Q: What does DFT-HSE06 give for the Ba(Mg) defect in MgSeO₄ (magnesium selenate) in No. 62 (1 of 8 replaced)?
A: The substitution energy is 0.08 eV.

Q: What does rVV10 give for the Nb(Ti) defect (next to 8 Ti and 4 Zn) in Ti₄AuZn in No. 123 (1 of 16 replaced) (remark: doubtful: it includes the strain energy of another functional's geometry)?
A: The substitution energy is 0.48 eV.

Task: estimate the WC result for Fe substituting for Ta (site 1 of 2) in BiTaO4 in P-1 (1 in 4) (remark: doubtful: it includes the strain energy of another functional's geometry).
Answer: substitution energy 7.09 eV

Q: What does HSE06+D3(BJ) give for B substituting for Se (site 3 of 3) in ZrSe3 in P21/m (1 in 24)?
A: The substitution energy is 4.54 eV.

Q: What does DFT-HSE06 give for the Li(Ge) defect in rutile germanium dioxide in No. 136 (1 of 8 replaced) (remark: doubtful: it includes the strain energy of another functional's geometry)?
A: The substitution energy is 7.57 eV.

Q: What does DFT-r2SCAN give for F substituting for N (next to 3 Ta and 3 V) in TaNbV2N4 in P-6m2 (1 in 16) (remark: doubtful: the cells may be in different spin or electronic states, so their differences needn't come from the stated change)?
A: The substitution energy is 0.67 eV.

Task: estimate the DFT-r2SCAN result for the Co(Ge) defect in zinc metagermanate ilmenite (1 of 8 replaced).
Answer: substitution energy 3.38 eV

Task: estimate the MS-PBEl result for the P(C) defect in Nb₃Al₂C in No. 213 (1 of 4 replaced).
Answer: substitution energy 0.19 eV

Q: What does DFT-HSE06 give for the Sn(Sb) defect (site 3 of 6) in InGa₂Sb₃ in No. 156 (1 of 18 replaced) (remark: doubtful: it includes the strain energy of another functional's geometry)?
A: The substitution energy is 0.94 eV.

Q: What does DFT-PBEsol give for the O(N) defect (site 2 of 2) in Sc₅MoN₆ in No. 12 (1 of 18 replaced)?
A: The substitution energy is -2.43 eV.

Q: What does optB88-vdW give for the Al(Cu) defect in orthorhombic lanthanum cuprate (1 of 4 replaced) (remark: doubtful: it includes the strain energy of another functional's geometry)?
A: The substitution energy is -5.40 eV.

Q: What does SevenNet-l3i5 (machine-learned potential) give for P substituting for S (site 2 of 2) in Y4AlS3 in Cmmm (1 in 12)?
A: The substitution energy is 0.79 eV.